{"compound": "V2NiRu", "space_group": "P4/mmm", "method": "r²SCAN", "resistivity–mean free path product along the worst axis [×10⁻¹⁶ Ω m²]": 11.1}
{"compound": "D019 Co₃Pt", "space_group": "P6₃/mmc", "method": "r²SCAN", "shortest Co–Co distance [Å]": 2.44, "d_NN(Co–Pt) [Å]": 2.60}
{"compound": "GeO₈P₂Sr", "space_group": "C2/m", "method": "HSE", "theoretical E_g [eV]": 6.5}
{"compound": "Ca₂Ge₃Pd₂", "space_group": "Cmcm", "method": "r²SCAN", "shortest Ge–Ge distance [Å]": 2.44, "d_NN(Pd–Ge) [Å]": 2.56, "d_NN(Ca–Ge) [Å]": 2.99}
{"compound": "ordered CaSn₀.₅Ge₀.₅", "space_group": "P2₁/m", "system": "119Sn Mössbauer spectroscopy", "method": "r²SCAN", "Sn isomer shift relative to CaSnO₃ or SnO₂ [mm/s]": 1.94, "Mössbauer quadrupole splitting of tin [mm/s]": 1.74, "V_zz(Sn) [×10²¹ V/m²]": -19.8, "η of the EFG at Sn": 0.61}
{"compound": "C₁₃H₁₅BrNO₅Re", "space_group": "P-1", "method": "r²SCAN", "r2SCAN gap without SOC [eV]": 3.07}
{"compound": "F₆LaRb₂", "space_group": "P-62m", "method": "r²SCAN", "La quadrupolar coupling constant C_Q (absolute value) [MHz]": 29.2, "highest La NQR frequency [MHz]": 6.25}
{"compound": "YNi2Cu", "space_group": "R-3m", "method": "r²SCAN", "Y 4d partial density of states at the Fermi level per eV per Y atom": 0.54, "Ni 3d partial density of states at the Fermi level per eV per Ni atom": 0.39, "Cu 3d partial density of states at the Fermi level per eV per Cu atom": 0.15}
{"compound": "Bi₂Li₄Sr", "space_group": "R-3m", "method": "r2SCAN shifted to the HSE06 gap+SOC", "n(0)": 3.20, "electronic dielectric constant": 10.2, "n at 589 nm": 4.36, "long-wavelength birefringence": 0.115, "refractive-index anisotropy at 589 nm": 0.005, "optical absorption edge at 1 μm⁻¹ (direct transitions only) [eV]": 1.00}
{"compound": "As₂K₈Se", "space_group": "Immm", "method": "r2SCAN+rVV10", "average net Bader charge per K atom [e]": 0.71, "average net Bader charge per As atom [e]": -2.07, "average net Bader charge per Se atom [e]": -1.58}
{"compound": "BaIr₂Zn", "space_group": "R-3m", "method": "r²SCAN", "mean imaginary part of the interband dielectric function from 800 to 2500 nm": 37}
{"compound": "wurtzite magnesium telluride", "method": "r2SCAN+rVV10", "Te 5s orbital occupancy per atom": 1.9, "band center ε_5s − E_VBM of occupied Te states [eV]": -9.89, "Te 5p orbital occupancy per atom": 5.3, "band center ε_5p − E_VBM of occupied Te states [eV]": -1.41}